DFT results

Hg5Se3Te2 (space group Imm2), (100) surface, 8.9 Å film by optPBE-vdW (remark: doubtful: it includes the strain energy of another functional's geometry) => surface energy σ 0.21 J m-2
F5 H4 K1 (space group C2/c, no. 15), point defect Mg_{K}, 1 of 4 replaced by r2SCAN meta-GGA => a-axis length 8.547 Å, cell parameter along the b axis 12.75 Å, unit-cell edge length c 6.055 Å, mean distance between the dopant and its 8 nearest neighbours 2.216 Å, per-atom volume change ΔV/V0 -5.976 %
Mg1 S7 Te1 Zn7 (space group P1, no. 1), neutral point defect Mg_{Zn} (site 2 of 7), 32-atom supercell, referenced to the pure elements by DFT-LDA (remark: doubtful: it includes the strain energy of another functional's geometry) => formation energy -1.26 eV
F6 Mn1 Ni1(112̄0) surface (space group R3̄, no. 148), 7.4 Å thick film by r2SCAN meta-GGA => magnetic moment 0.66 Bohr magnetons per atom
LuCoO3 perovskite (space group Pnma), (100) surface, 8.1 Å film by CHGNet 0.3.0 (machine-learned potential) => surface energy σ 0.79 J m-2
chalcopyrite AgAlS2 (space group I-42d) by r2SCAN+D3(BJ)-ATM => calculated largest spacing between adjacent energy levels near the Fermi level 2.550 eV, calculated HOMO-LUMO gap 2.550 eV; vs observed: band gap 3.13 eV (chalcopyrite)
Co3 Fe1 Si4 (space group R3, no. 146) by HSE06 hybrid DFT => DOS near EF (about ±0.4 eV) 0.123 states/eV per atom, degree of spin polarisation around EF 97.43 %, maximum local spin moment 1.102 μ_B
Ag3 As1 O4 (space group P4̄3n, no. 218), point defect Cu_{As}, 1 of 4 replaced by optB88-vdW (remark: doubtful: it includes the strain energy of another functional's geometry) => substitutional energy 4.76 eV
PdNi4, (100) film, about 7 Å thick ({211} on the underlying cubic axes), with Pt for the outermost Ni by PBEsol+SOC => work function φ 5.36 eV
Se2 Te1, two-dimensional crystal by DFT (PBEsol) => EA 3.85 eV
Ca4 In5 Y1 (space group P4/mmm, no. 123) by SevenNet-l3i5 (machine-learned potential) => bulk modulus B0 38 GPa
Br6 Cs2 Ir1 Li1 (space group P3̄m1, no. 164) by HSE06 hybrid DFT => calculated largest spacing between adjacent energy levels near the Fermi level 3.208 eV, calculated HOMO-LUMO gap 3.208 eV
BaSi2 (space group P6/mmm), Rb substituting for Ba, 1 in 12 by SevenNet-0 (machine-learned potential) => substitutional energy 1.31 eV
orthorhombic perovskite CaRuO₃(001) surface, 7.9 Å thick film by r2SCAN meta-GGA => mean nearest-neighbour (NN) spacing 2.004 Å, extent of the slab's atomic coordinates along the surface normal 7.140 Å, shortest interatomic contact 1.838 Å
fluorite-type CoSi₂, point defect Ti_{Co}, 1 of 8 replaced by PET-OMat-S (machine-learned potential) => substitutional energy 1.19 eV
Ga4 La3 Pt4 (space group C2/m, no. 12), point defect Au_{Pt} (6-fold site), 1 of 12 replaced by r2SCAN meta-GGA => a-axis length 8.473 Å, cell parameter along the b axis 14.54 Å, unit-cell edge length c 4.245 Å, mean distance between the dopant and its 6 nearest neighbours 2.729 Å, per-atom volume change ΔV/V0 0.549 %
Br6 Cu1 Zr1 (space group C2, no. 5), neutral point defect Hᵢ, 32-atom simulation cell by r2SCAN+D3(BJ) => net spin magnetic moment per cell 3 μ_B, maximum local spin moment 0.469 μ_B
Hg1 Se6 Sn5 (space group C2/m, no. 12), point defect Ag_{Sn} (site 1 of 3), 1 of 15 replaced by r2SCAN meta-GGA => a-axis length 7.244 Å, cell parameter along the b axis 12.58 Å, unit-cell edge length c 7.322 Å, mean distance between the dopant and its 6 nearest neighbours 2.978 Å, per-atom volume change ΔV/V0 -0.763 %
H6 Ir1 Na1 Pb1 (space group F4̄3m, no. 216), point defect Mn_{Ir}, 1 of 4 replaced by r2SCAN+rVV10 => substitutional energy 2.47 eV
Br1 Cl1 Cs2 F2 (space group I4mm, no. 107), neutral point defect V_{Cs} (site 2 of 2), 30-atom supercell, referenced to the pure elements by DFT (PBEsol) => formation energy 5.21 eV
Ga1 Ru3 Ti2(101) surface (space group P4/mmm, no. 123), 11.5 Å thick film by r2SCAN+SOC => DOS near EF (about ±0.2 eV) 0.463 states/eV per atom
BeZnTe2 (space group Pna21), (010) surface, 4.1 Å film by PBEsol+U => ionization potential (IP) 5.88 eV
Cd5 Pb3 S6 Te2 (space group Cm, no. 8), point defect Se_{S} (site 2 of 6), 1 of 12 replaced by HSE06 hybrid DFT (remark: doubtful: it includes the strain energy of another functional's geometry) => substitutional energy 0.08 eV
Au2 Ba3 Ge4(001) surface (space group C2/m, no. 12), 9.0 Å thick film by r2SCAN meta-GGA => surface energy σ 0.74 J m-2
Cu4 Li1 Zr1 (space group F4̄3m, no. 216) by MS0 => calculated E_gap 0.00 eV
UAl3 (space group Pm-3m) by MS-PBEl (remark: not the ground state) => magnetic moment 0.58 Bohr magnetons per atom
Si11 Sn1 (space group Pm, no. 6), neutral point defect V_{Si} (site 7 of 11), 24-atom simulation cell by HSE06 hybrid DFT => calculated HOMO-LUMO gap 0.000 eV
Mg3 Rh2 Zn4(100) surface (space group C2/m, no. 12), 4.2 Å thick film by HSE06 hybrid DFT (remark: doubtful: it includes the strain energy of another functional's geometry) => surface energy σ 1.45 J m-2
C4 Hf1 Nb2 Ta1 (space group R3m, no. 160) by PET-MAD-S 1.6 (machine-learned potential) => C44 194.3 GPa, ν_VRH 0.242, longitudinal sound speed in the polycrystalline material 6.410 km s⁻¹, transverse acoustic velocity vT in polycrystalline form 3.740 km s⁻¹, Debye temperature from elastic wave velocities 547.0 K
Ge2 Hf3 (space group P4/mbm, no. 127), point defect Ta_{Hf} (6-fold site), 8.33% Ta doping by r2SCAN meta-GGA => DOS near EF (about ±0.4 eV) 0.550 states/eV per atom
Ag3 As2 K3 (space group R3̄m, no. 166) by vdW-DF3-opt2 => formation energy -0.37 eV atom⁻¹
Al3 Ge2 Pd1 Sr3 (space group P6̄2m, no. 189) by DFT (PBEsol) => Debye temperature from elastic wave velocities 324.3 K